At the PW6B95-D3(BJ)//ωB97X-D3(BJ) level, the gas-phase proton-transfer reaction BCl<sub>3</sub> + CH<sub>3</sub>OH → BCl<sub>2</sub>OCH<sub>3</sub> + HCl (remark: the same calculation in ωB97M-V missed its lab check on activation energies) shows a ΔH‡(298 K) relative to separated reactants on the singlet surface of 23.7 kJ mol⁻¹.

At the r2SCAN+rVV10 level, the tetragonal polymorph of ZrO<sub>2</sub> (P42/nmc) with titanium replacing 6.25% of the host cations (lattice-matched to the polar phase's (111) plane under -2% biaxial strain, own minimum-energy orientation, cation disorder from a single Zr<sub>30</sub>Ti<sub>2</sub>O<sub>64</sub> SQS) shows an ECN of Ti of 4.1, an average bond length of Ti of 1.877 angstrom, an ECN of Zr of 6.5, an average bond length of Zr of 2.142 angstrom, an ECN of O of 3.2 and an average bond length of O of 2.122 angstrom.

According to r2SCAN, the Al-doped (11-24)[1-100] symmetric tilt GB in hcp Ru (solute coverage of one atom per 0.65 nm²) (remark: this method missed its lab check) has a min E<sub>seg</sub> vs. substitutional solute in bulk Ru (E<sub>seg</sub> < 0: segregation favored) of -0.52 eV.

At the r2SCAN+rVV10 level, 2L H-MoTe<sub>2</sub> (parallel, AbA BcB) (+2% equibiaxial strain, bottom-up stacking notation, uppercase anions) (remark: not checked against measurements) shows a sheet density of electrons donated by the lower layer to the upper layer of 1.88 ×10¹² cm⁻².